Computed values

[r²SCAN] TmRh3B2 (P6/mmm) (remark: 4f levels left out): calculated band gap = 0.00 eV
[r²SCAN] Ba2PtAuAl4 (Amm2): states at the Fermi level per eV per atom of its element (Ba 5d) = 0.69, states at the Fermi level per eV per atom of its element (Pt 5d) = 0.20, states at the Fermi level per eV per atom of its element (Au 5d) = 0.076, states at the Fermi level per eV per atom of its element (Al 3p) = 0.44